Simulation summary

## MnIr₄Al₃ [Pmmm, #47]
r²SCAN results
log moment slope with log volume: 0.49
hydrostatic bulk modulus: 240 GPa